First-principles data

r2SCAN molecular dynamics run on H/Si(110) at 1 ML on top Si sites, with an excess of 4.8 H per nm², recoil ejection of H from the surface, one trajectory with 4.049 eV imparted along the outward normal to the topmost atom, H, held to the surface by 1 H-Si bond, 1.25 nm² surface cell at 0 K finished: height gained by the hydrogen atom after 2.03 fs = 0.53 angstrom, height gained by the hydrogen atom after 4.65 fs = 1.05 angstrom, height gained by the hydrogen atom after 8.5 fs = 1.56 angstrom, height gained by the hydrogen atom after 13.92 fs = 2.05 angstrom
r2SCAN molecular dynamics run on initially adsorbate-free Mo(110) slab with H added at an areal density of 21.5 nm⁻², recoil ejection of H from the surface, single trajectory, topmost H bonded to 2 Mo atoms of the slab and given 2.728 eV of kinetic energy along the outward normal, 0.84 nm² supercell, T = 0 K finished: height gained by the hydrogen atom after 2.45 fs = 0.53 angstrom, height gained by the hydrogen atom after 5.54 fs = 1.06 angstrom, height gained by the hydrogen atom after 10.3 fs = 1.57 angstrom, height gained by the hydrogen atom after 17.54 fs = 2.08 angstrom, height gained by the hydrogen atom after 25.28 fs = 2.50 angstrom
r2SCAN molecular dynamics run on hydroxylated monoclinic HfO₂(-111) with 2.3 singly coordinated and 2.3 bridging OH groups per nm², recoil ejection of H from the surface, one trajectory with 5.892 eV imparted along the outward normal to the topmost atom, H, held to the surface by 1 H-O bond, 1.31 nm² surface cell at 0 K finished: height gained by the hydrogen atom after 1.69 fs = 0.53 angstrom, height gained by the hydrogen atom after 3.93 fs = 1.03 angstrom, height gained by the hydrogen atom after 8.69 fs = 1.52 angstrom, height gained by the hydrogen atom after 16.61 fs = 2.02 angstrom, height gained by the hydrogen atom after 24.5 fs = 2.52 angstrom